| crystal | symmetry | case | functional | remark | result |
|---|---|---|---|---|---|
| Fe4Co3 | R-3m | (0001) surface, 11.3 Å film | PBEsol+DMFT | - | computed band gap 0.00 eV |
| NiRuScSi2(100) slab | I-4m2, tetragonal | 7.7 Å slab | optPBE-vdW | doubtful: it includes the strain energy of another functional's geometry | surface energy 2.12 J/m2 |
| Ga3La(001) slab | C2/m, monoclinic | 20.8 Å slab | HSEsol | doubtful: it includes the strain energy of another functional's geometry | surface energy 1.14 J/m2 |
| ordered Zr0.25Ti0.75Fe | P4/mmm, tetragonal | neutral hydrogen interstitial (H_i), vs. pure elements, 32 atoms/cell | PBEsol | - | defect formation energy -0.13 eV |
| CuPtW | P4/nmm, tetragonal | neutral copper-on-tungsten antisite (Cu_W), supercell size: 54 atoms | r2SCAN | - | mean outward shift of the defect site's first shell of neighbours -0.017 Å; largest shift of a host atom 0.039 Å |
| Cu2MgSc(110) slab | Fm-3m, cubic | 8.9 Å slab | HSEsol | - | density of states within about 0.2 eV of the Fermi level 0.572 states/eV per atom |
| Cu2MgSe2(11-20) slab | R-3m, rhombohedral | 7.8 Å slab | PBEsol | - | surface energy 0.51 J/m2 |
| PdTlY | P31m, trigonal | tin atom occupying a thallium lattice site (Sn_Tl), 1 of 9 replaced | r2SCAN | - | substitution energy -0.87 eV |
| Cd3MgSSe3 | Cm, monoclinic | beryllium atom occupying a magnesium lattice site (Be_Mg), 1 of 4 replaced | SOGGA11-X | - | computed widest gap near the Fermi level 3.756 eV; computed gap between filled and empty levels 3.756 eV |
| Hf2CuGa | Fm-3m | - | HSE06 | - | Poisson's ratio (Hill average) 0.335 |
| InMgPt | F-43m, cubic | - | PET-OMat-S (machine-learned potential) | - | lowest optical phonon at the zone centre (negative if imaginary) 127.9 cm⁻¹ |
| NO11V4W2 | Cm, monoclinic | - | OFR2 | - | density of states within about 0.4 eV of the Fermi level 0.413 states/eV per atom; spin polarisation near the Fermi level 95.70 %; largest spin moment on one atom 1.667 μB |
| Mo2S8TiW | Pmm2, orthorhombic | neutral vacancy on the molybdenum sublattice (V_Mo) (site 1 of 2), vs. pure elements, 24 atoms/cell | HSE06+D3(BJ) | doubtful: it includes the strain energy of another functional's geometry | defect formation energy 7.79 eV |
| Al2Cu2Ni | R3m, rhombohedral | neutral aluminum-on-copper antisite (Al_Cu) (next to 3 Al, 6 Cu and 3 Ni), vs. pure elements, 35 atoms/cell | r2SCAN | - | defect formation energy -0.85 eV |
| Nb5Ta6(100) slab | C2/m, monoclinic | 17.6 Å slab | r²SCAN+rVV10 | - | density of states within about 0.2 eV of the Fermi level 1.219 states/eV per atom |
| Rh2Sb | Pnma, orthorhombic | neutral vacancy on the rhodium sublattice (V_Rh) (site 2 of 2), supercell size: 24 atoms, chemical potential limit: Rh-rich | r2SCAN | - | defect formation energy 0.50 eV |
| zinc-blende Si0.5Ge0.5 | F-43m, cubic | rhodium atom occupying a silicon lattice site (Rh_Si), 1 of 16 replaced | RS-DDH | doubtful | net spin moment of the cell 0.500 μB; largest spin moment on one atom 0.161 μB |
| Br2Sb2SeTe | Pm, monoclinic | - | DSH | - | computed band gap 1.44 eV |
| GeSnTe3 | P-31m, trigonal | sheet, 3-layer-thick film | HSE06 | - | density of states within about 0.2 eV of the Fermi level 0.294 states/eV per atom |
| TaV5Cr2 | I4/mmm | - | RPA@r²SCAN | doubtful: it includes the strain energy of another functional's geometry | energy of formation 0.01 eV/atom |
| CdSnO2 | P21/m | (110) surface, 8.3 Å film | WC | - | ionization energy 4.84 eV |
| CoFeTa4(100) slab | I422, tetragonal | 12.1 Å slab | HISS | - | computed band gap 0.00 eV |
| CaCuBi | Pnma | (010) surface, 6.9 Å film | PBEsol | - | ionization energy 3.83 eV |
| Hf2Sn | I4/mmm | - | PET-OMAD-S (machine-learned potential) | - | volume 21.3 Å³/atom |
| Fe2Pt5Ni5 | C2/m | neutral Pt vacancy (next to 2 Fe, 7 Ni and 3 Pt), 36-atom cell | SOGGA | - | density of states within about 0.4 eV of the Fermi level 1.221 states/eV per atom; spin polarisation near the Fermi level -37.99 %; net spin moment of the cell 32.92 μB; largest spin moment on one atom 3.049 μB |
| Sn2Ge3Se4Te | Cm | - | r2SCAN | - | energy of formation -0.22 eV/atom |
| Be2SSe | I-42d | Br substituting for S, 1 in 8 | PBEsol | - | substitution energy 2.56 eV |
| Al2Hf3(100) slab | P42/mnm, tetragonal | 3.7 Å slab | HISS | - | density of states within about 0.2 eV of the Fermi level 0.681 states/eV per atom |
| Al2Co8NbTi | P3m1, trigonal | - | r2SCAN | doubtful | density of states within about 0.4 eV of the Fermi level 0.985 states/eV per atom; spin polarisation near the Fermi level -42.23 %; largest spin moment on one atom 1.865 μB |
| ferroelectric LN | R3c, rhombohedral | tin atom occupying a lithium lattice site (Sn_Li), 1 of 8 replaced | PBEsol | - | substitution energy 4.23 eV |
| AgAu4 | I4/mmm, tetragonal | lithium atom occupying a silver lattice site (Li_Ag), 1 of 5 replaced | MACE-MPA-0 (machine-learned potential) | - | substitution energy -1.00 eV |
| Mo2C | Pbcn | Si substituting for C, 1 in 8 | BLYP | - | density of states within about 0.4 eV of the Fermi level 0.630 states/eV per atom |